Simulation summary

| Crystal | Case | Theory | Remark | Isotropic ²⁹Si hyperfine coupling a [MHz] | Axial ²⁹Si hyperfine coupling b (A∥ = a + 2b) [MHz] |
|---|---|---|---|---|---|
| diamond cubic Si | iron at a substitutional site, charge 0, spin 2, about Cs symmetry, nucleus: Si with 3 Si at 2.33 to 2.37 Å and 1 Fe at 2.39 Å, 2.39 Å from the atom with the most spin, mean of 2 alike | HSE | the isotropic part lacks core polarization | -5.06 | -2.29 |